Task: estimate the r²SCAN result for orthorhombic AuSb$_{2}$P in Pmm2, #25.
Answer: average Bader volume of Au 24.0 Å3, average Bader volume of Sb 22.8 Å3 and average Bader volume of P 22.5 Å3

Task: estimate the r²SCAN result for rhombohedral ZrNb$_{3}$C$_{4}$ in R$\bar{3}$m, #166.
Answer: average Bader volume of Zr 11.1 Å3, average Bader volume of Nb 11.0 Å3 and average Bader volume of C 12.3 Å3

Task: estimate the r²SCAN result for orthorhombic LaAl$_{2}$ in Imma, #74.
Answer: average Bader volume of La 24.8 Å3 and average Bader volume of Al 23.7 Å3

Task: estimate the r²SCAN result for orthorhombic Sc$_{6}$Ir$_{5}$Cu in Immm, #71.
Answer: average Bader volume of Sc 9.7 Å3, average Bader volume of Ir 24.7 Å3 and average Bader volume of Cu 17.4 Å3

Q: What does r²SCAN+rVV10 give for orthorhombic ZrGeTeSe$_{3}$ in Cmc2$_{1}$, #36?
A: The average Bader volume of Zr is 13.6 Å3, the average Bader volume of Ge is 19.1 Å3, the average Bader volume of Te is 35.6 Å3 and the average Bader volume of Se is 31.1 Å3.

Q: What does r²SCAN+rVV10 give for monoclinic RhF$_{4}$ in P2$_{1}$/c, #14?
A: The average Bader volume of Rh is 10.5 Å3 and the average Bader volume of F is 12.4 Å3.

Q: What does r²SCAN+U give for triclinic Rb$_{2}$PuHCl$_{6}$ in P$\bar{1}$, #2?
A: The average Bader volume of Rb is 28.5 Å3, the average Bader volume of Pu is 21.2 Å3, the average Bader volume of H is 2.8 Å3 and the average Bader volume of Cl is 35.5 Å3.

Task: estimate the r²SCAN result for tetragonal La$_{2}$Nb$_{2}$O$_{5}$S$_{2}$ in I4/mmm, #139.
Answer: average Bader volume of La 18.5 Å3, average Bader volume of Nb 10.9 Å3, average Bader volume of O 14.9 Å3 and average Bader volume of S 25.5 Å3

Q: What does r²SCAN give for monoclinic NaErO$_{2}$ in C2/c, #15?
A: The average Bader volume of Na is 8.1 Å3, the average Bader volume of Er is 12.8 Å3 and the average Bader volume of O is 15.8 Å3.

Task: estimate the r²SCAN result for Ce12Re5C15 in P-62m.
Answer: average Bader volume of Ce 19.6 Å3, average Bader volume of Re 20.7 Å3 and average Bader volume of C 13.7 Å3

Q: What does r²SCAN+rVV10 give for monoclinic C$_{8}$H$_{5}$CoKO$_{5}$ in C2/c, #15?
A: The average Bader volume of K is 20.4 Å3, the average Bader volume of Co is 9.3 Å3, the average Bader volume of H is 5.9 Å3, the average Bader volume of C is 9.6 Å3 and the average Bader volume of O is 15.0 Å3.

Q: What does r²SCAN give for cubic NaCeIrH$_{6}$ in F$\bar{4}$3m, #216?
A: The average Bader volume of Na is 8.9 Å3, the average Bader volume of Ce is 20.9 Å3, the average Bader volume of Ir is 19.3 Å3 and the average Bader volume of H is 8.2 Å3.

Q: What does r²SCAN+U give for cubic Be$_{3}$Mn$_{4}$Si$_{3}$O$_{12}$Se in P$\bar{4}$3n, #218?
A: The average Bader volume of Be is 1.4 Å3, the average Bader volume of Mn is 12.9 Å3, the average Bader volume of Si is 2.8 Å3, the average Bader volume of O is 15.7 Å3 and the average Bader volume of Se is 39.1 Å3.

Q: What does r²SCAN give for cubic YbTi$_{2}$Al$_{20}$ in Fd$\bar{3}$m, #227?
A: The average Bader volume of Yb is 16.0 Å3, the average Bader volume of Ti is 11.4 Å3 and the average Bader volume of Al is 17.3 Å3.

Task: estimate the r²SCAN result for orthorhombic EuPdPt in Imma, #74.
Answer: average Bader volume of Eu 18.1 Å3, average Bader volume of Pd 18.6 Å3 and average Bader volume of Pt 21.4 Å3

Q: What does r²SCAN+rVV10 give for monoclinic HAsTeO$_{5}$ in P2$_{1}$/c, #14?
A: The average Bader volume of H is 1.6 Å3, the average Bader volume of As is 7.7 Å3, the average Bader volume of Te is 15.6 Å3 and the average Bader volume of O is 14.9 Å3.

Q: What does r²SCAN+rVV10 give for triclinic C$_{34}$H$_{32}$CoN$_{6}$O$_{6}$ in P$\bar{1}$, #2?
A: The average Bader volume of N is 14.0 Å3, the average Bader volume of H is 5.4 Å3, the average Bader volume of Co is 9.0 Å3, the average Bader volume of C is 10.7 Å3 and the average Bader volume of O is 15.5 Å3.

Q: What does r²SCAN give for trigonal GeSi$_{3}$O$_{8}$ in P3$_{2}$21, #154?
A: The average Bader volume of Ge is 7.5 Å3, the average Bader volume of Si is 2.7 Å3 and the average Bader volume of O is 17.3 Å3.

Task: estimate the r²SCAN result for orthorhombic Mg$_{5}$Pd$_{6}$Pt in Immm, #71.
Answer: average Bader volume of Mg 5.4 Å3, average Bader volume of Pd 22.8 Å3 and average Bader volume of Pt 21.5 Å3

Task: estimate the r²SCAN result for Mg4Ir2GeSi in P-6m2.
Answer: average Bader volume of Mg 6.2 Å3, average Bader volume of Ir 36.2 Å3, average Bader volume of Ge 20.1 Å3 and average Bader volume of Si 18.2 Å3

Task: estimate the r²SCAN result for Sc2Ni12P7 in P-6.
Answer: average Bader volume of Sc 10.3 Å3, average Bader volume of Ni 10.4 Å3 and average Bader volume of P 14.4 Å3

Q: What does r²SCAN give for tetragonal UNiGa$_{5}$ in P4/mmm, #123?
A: The average Bader volume of U is 20.4 Å3, the average Bader volume of Ni is 14.1 Å3 and the average Bader volume of Ga is 17.3 Å3.

Q: What does r²SCAN give for trigonal AcCuZnP$_{2}$ in P3m1, #156?
A: The average Bader volume of Ac is 24.1 Å3, the average Bader volume of Cu is 14.8 Å3, the average Bader volume of Zn is 14.2 Å3 and the average Bader volume of P is 24.8 Å3.

Q: What does r²SCAN+rVV10 give for SrAu2GeSe4 in I222?
A: The average Bader volume of Sr is 21.2 Å3, the average Bader volume of Au is 27.1 Å3, the average Bader volume of Ge is 15.3 Å3 and the average Bader volume of Se is 30.2 Å3.

Task: estimate the r²SCAN result for BiAlTaO6 in P312.
Answer: average Bader volume of Bi 15.5 Å3, average Bader volume of Al 3.2 Å3, average Bader volume of Ta 8.9 Å3 and average Bader volume of O 13.2 Å3

Q: What does r²SCAN+rVV10 give for RbSrVSe4 in No. 11?
A: The average Bader volume of Rb is 28.5 Å3, the average Bader volume of Sr is 19.6 Å3, the average Bader volume of V is 10.6 Å3 and the average Bader volume of Se is 38.2 Å3.

Q: What does r²SCAN give for monoclinic Hf$_{3}$ZnAl$_{3}$ in C2/m, #12?
A: The average Bader volume of Hf is 17.4 Å3, the average Bader volume of Zn is 20.8 Å3 and the average Bader volume of Al is 17.8 Å3.

Task: estimate the r²SCAN result for hexagonal TiMoAs in P$\bar{6}$2m, #189.
Answer: average Bader volume of Ti 10.4 Å3, average Bader volume of Mo 17.3 Å3 and average Bader volume of As 18.7 Å3

Task: estimate the r²SCAN result for monoclinic Pd$_{3}$AgAu$_{4}$ in C2/m, #12.
Answer: average Bader volume of Pd 15.7 Å3, average Bader volume of Ag 15.5 Å3 and average Bader volume of Au 17.3 Å3

Q: What does r²SCAN give for HfCoNiPt in Pmmm?
A: The average Bader volume of Hf is 11.7 Å3, the average Bader volume of Co is 12.2 Å3, the average Bader volume of Ni is 12.3 Å3 and the average Bader volume of Pt is 19.1 Å3.

Q: What does r²SCAN give for orthorhombic SrPtSn in Pnma, #62?
A: The average Bader volume of Sr is 18.6 Å3, the average Bader volume of Pt is 30.1 Å3 and the average Bader volume of Sn is 24.4 Å3.

Task: estimate the r²SCAN result for orthorhombic Ca$_{2}$Pd$_{3}$P$_{3}$ in Immm, #71.
Answer: average Bader volume of Ca 13.1 Å3, average Bader volume of Pd 19.3 Å3 and average Bader volume of P 19.4 Å3